Within r2SCAN + transition-state theory, H_i in a-InGaZnO4 (quench rate 270 K/ps) (168-atom model no. 3) (remark: a learned potential made the glass; the activation energy is too high, to judge by measurements) is found to have a lg(D / cm² s⁻¹) at 100 °C for q = +1 of -22.0, a lg(D / cm² s⁻¹) at 200 °C for q = +1 of -17.7, a lg(D / cm² s⁻¹) at 300 °C for q = +1 of -14.8 and a lg(D / cm² s⁻¹) at 400 °C for q = +1 of -12.8.
Within r2SCAN+rVV10, the etch step CF4(g) → CF3 (on 1 O) + F (on 1 Hf) (CF4 breaking its C-F bond) on amorphous HfO2 at zero adsorbate coverage (surface unit cell of 1.19 nm²) (remark: not checked against measurements; one patch of a glass that a learned potential made) is found to have an E_ads of the reactant prior to reaction (more negative = stronger binding) of -0.50 eV and a reaction energy relative to the separated reactants of -2.18 eV.
Zr on Si's site next to a vacancy of O in α-quartz SiO2 [P3221] (charge +1, spin 1/2, about C1 symmetry, nucleus: Si with 3 O at 1.58 to 1.59 Å, with the most spin) was studied in PBEsol on HSE06 geometries (remark: this charge is never the stable one), where its site spin magnetisation (Voronoi-cell integration) equals 0.423 electrons.
breakdown of CH3NH already adsorbed on rhodium (111) into CH3* and NH* was studied in harmonic transition-state theory on optB88-vdW//rev-vdW-DF2 (remark: the same calculation in rev-vdW-DF2 missed its lab check on barriers), where its log10(k_1/s⁻¹), forward step, T = 200 °C equals -1.8, its log10(k_1/s⁻¹), forward step, T = 300 °C equals 0.8, its log10(k_1/s⁻¹), forward step, T = 400 °C equals 2.7 and its lg(k_rev/s⁻¹) at 300 °C, site-normalised, unit coverages equals -1.5.
W-substituted Ru(10-10) (one host atom replaced in the top layer) was studied in RPBE on rescaled rev-vdW-DF2 geometries (remark: the same calculation in rev-vdW-DF2 missed its lab check on pure metals), where its substitution energy E_sub (W on the Ru site, elemental solid reference states) equals -0.04 eV and its ΔE_seg (this site minus the equivalent site at 4.6 Å depth) equals 0.20 eV.
An interstitial Tc atom in diamond cubic elemental silicon (charge 0, spin 1/2, about D2d symmetry, nucleus: Tc with 10 Si at 2.43 to 2.74 Å, part of the defect and with the most spin) was studied in PBEsol on HSE06 geometries (remark: not checked against measurements; not a gapped ground state in this method; sensitive to the k-mesh; rough, as it's sensitive to the k-mesh), where its quadrupole coupling eQVzz/h of ⁹⁹Tc equals -4.41 MHz.
A Ga atom (in C2H6Ga; bonded to 2 C, and to 2 O of the surface) of the adsorbed product of the step O-H* + GaMe3 → O-GaMe2* + CH4 on (010) β-Ga2O3 hydroxylated to 5.8 bridging and 5.8 terminal OH/nm² (θ = 0.73 nm⁻²) was studied in r2SCAN ΔSCF on r2SCAN+rVV10 geometries (remark: its lab check passed, but had no case like this; the product may have lower forms), where its Ga 2p3/2 chemical shift referenced to the substrate's own Ga 2p3/2 line equals -0.27 eV, its initial-state Ga 2p3/2 chemical shift referenced to the substrate signal equals -0.11 eV and its Ga 2p3/2 final-state shift vs. the substrate line equals -0.16 eV.
a free-standing (111) slab of polar orthorhombic (Pca21) ZrO2 with 8 cation layers (polar axis: c, cell area: 46 Å², adsorbed H2O: 4 per face, H⁺ moved from positive to negative face: 1) was studied in r2SCAN+rVV10 (remark: not checked against measurements), where its mean bond distance from O to its 3 nearest-neighbor cations at the surface the polarization points toward equals 2.14 angstrom, its average Bader charge of 3-fold coordinated O on the positive polar surface equals -1.31 e, its mean bond distance from O to its 4 nearest-neighbor cations at the surface the polarization points toward equals 2.20 angstrom, its average Bader charge of 4-fold coordinated O on the positive polar surface equals -1.34 e, its average bond length of OH coordinated to 1 cation on the positively polarized surface equals 2.12 angstrom and its mean q_Bader of OH bound to 1 cation (P+ surface) equals -0.70 e.